DFT results

RPA on RPBE's orbitals, for r²SCAN's lowest face run on LiMgCuAl [Cm] finished: RPA surface energy = 0.81 J m-2
RPA on RPBE's orbitals, for r²SCAN's lowest face run on HfZrNi6 [P63/mmc] finished: RPA surface energy = 2.43 J m-2
RPA on RPBE's orbitals, for r²SCAN+rVV10's lowest face run on anti-Ruddlesden–Popper Bi2Ca4O finished: RPA surface energy = 0.49 J m-2
RPA on RPBE's orbitals, for r²SCAN's lowest face run on C4Hf3Ti [Pm-3m] finished: RPA surface energy = 2.07 J m-2
RPA on RPBE's orbitals, for r²SCAN's lowest face run on GaTa [Cmcm] finished: RPA surface energy = 1.99 J m-2
RPA on RPBE's orbitals, for r²SCAN's lowest face run on Be2MgN2 [P-3m1] finished: RPA surface energy = 1.26 J m-2
RPA on RPBE's orbitals, for r²SCAN+rVV10's lowest face run on NiSi3 [P2_1/m] finished: RPA surface energy = 1.11 J m-2
RPA on RPBE's orbitals, for r²SCAN's lowest face run on Al4CuNa2Si2 [I4/mmm] finished: RPA surface energy = 0.32 J m-2
RPA on RPBE's orbitals, for r²SCAN+rVV10's lowest face run on Hf2N4RbTa [P-6m2] finished: RPA surface energy = 0.59 J m-2
RPA on RPBE's orbitals, for r²SCAN's lowest face run on Al2GaTa [I-4m2] finished: RPA surface energy = 1.79 J m-2
RPA on RPBE's orbitals, for r²SCAN+rVV10's lowest face run on Ba2HfO4 [I4/mmm] finished: RPA surface energy = 0.64 J m-2
RPA on RPBE's orbitals, for r²SCAN's lowest face run on Al2BRu2Y [P4/mmm] finished: RPA surface energy = 1.73 J m-2
RPA on RPBE's orbitals, for r²SCAN's lowest face run on AlMg2O6Sb [R3] finished: RPA surface energy = 1.13 J m-2
RPA on RPBE's orbitals, for r²SCAN's lowest face run on Cu2NiSi [I-4m2] finished: RPA surface energy = 1.59 J m-2
RPA on RPBE's orbitals, for r²SCAN's lowest face run on Heusler AlNi2Ta finished: RPA surface energy = 2.33 J m-2
RPA on RPBE's orbitals, for r²SCAN+rVV10's lowest face run on B3NaTa [R-3m] finished: RPA surface energy = 0.53 J m-2